Computed values

SrCaLa4O8 (space group Amm2, orthorhombic)
functional: DFT-r2SCAN
crystallographic density Dx: 5.668 g/cm^3
average nearest-neighbor distance: 2.400 Å
lattice parameter a: 11.42 Å
unit cell dimension b: 3.522 Å
c: 11.82 Å
average distance from the La site to its 6 nearest neighbors: 2.446 Å

CaHg3STe3 (space group Amm2)
functional: DFT-r2SCAN
crystallographic density Dx: 6.226 g/cm^3
average nearest-neighbor distance: 2.772 Å
lattice parameter a: 4.621 Å
unit cell dimension b: 9.288 Å
c: 13.13 Å
average distance from the Ca site to its 4 nearest neighbors: 2.966 Å

Hf4Zr4Mo3WIr4 (space group P-43m, cubic), +3% equibiaxial strain in (001)
functional: DFT-r2SCAN
crystallographic density Dx: 13.08 g/cm^3
average nearest-neighbor distance: 2.880 Å
shortest Mo–neighbor distance in the first coordination shell: 2.879 Å
longest Mo–neighbour distance in the first coordination sphere: 2.882 Å
strain along the (001) plane normal: -1.948 %

Ag2HfSO6 (space group R3, rhombohedral)
functional: DFT-HSE06
crystallographic density Dx: 6.972 g/cm^3
average nearest-neighbor distance: 1.848 Å
lattice parameter a: 5.125 Å
c: 16.41 Å
average distance from the S site to its 6 nearest neighbors: 1.671 Å

RhMnSe4 (space group C2/m, monoclinic)
functional: rev-vdW-DF2
crystallographic density Dx: 6.680 g/cm^3
average nearest-neighbor distance: 2.471 Å
lattice parameter a: 12.21 Å
unit cell dimension b: 3.608 Å
c: 6.172 Å
β (conventional cell): 120.0 deg

ScMnPb (space group Pnma, orthorhombic)
functional: DFT-PBEsol
crystallographic density Dx: 8.409 g/cm^3
average nearest-neighbor distance: 2.800 Å
lattice parameter a: 7.115 Å
unit cell dimension b: 4.157 Å
c: 8.202 Å
average distance from the Pb site to its 9 nearest neighbors: 2.871 Å

2H-MoSSe (space group P6_3mc, hexagonal)
functional: rev-vdW-DF2
crystallographic density Dx: 6.006 g/cm^3
average nearest-neighbor distance: 2.455 Å
lattice parameter a: 3.234 Å
c: 12.64 Å
average distance from the Mo site to its 6 nearest neighbors: 2.475 Å

GdAgOTe (space group P4/nmm, tetragonal)
functional: DFT-PBEsol
crystallographic density Dx: 8.503 g/cm^3
average nearest-neighbor distance: 2.576 Å
lattice parameter a: 4.037 Å
c: 9.793 Å
average distance from the Te site to its 4 nearest neighbors: 2.866 Å

Ti2FeCo (space group P4/mmm, tetragonal)
functional: DFT-PBEsol
crystallographic density Dx: 6.995 g/cm^3
average nearest-neighbor distance: 2.529 Å
lattice parameter a: 2.924 Å
c: 5.846 Å
average distance from the Co site to its 14 nearest neighbors: 2.704 Å

Ca2SnN2 (space group C2/m, monoclinic)
functional: DFT-PBEsol
crystallographic density Dx: 4.598 g/cm^3
average nearest-neighbor distance: 2.261 Å
lattice parameter a: 10.64 Å
unit cell dimension b: 4.946 Å
c: 6.672 Å
β (conventional cell): 111.0 deg

BaY2FeO6 (space group R-3, rhombohedral)
functional: DFT-r2SCAN
crystallographic density Dx: 5.232 g/cm^3
average nearest-neighbor distance: 2.088 Å
lattice parameter a: 6.012 Å
c: 14.20 Å
average distance from the Y site to its 6 nearest neighbors: 2.293 Å

Ga2RuIr (space group Fm-3m, cubic)
functional: DFT-r2SCAN
crystallographic density Dx: 13.22 g/cm^3
average nearest-neighbor distance: 2.604 Å
lattice parameter a: 6.013 Å
average distance from the Ga site to its 8 nearest neighbors: 2.604 Å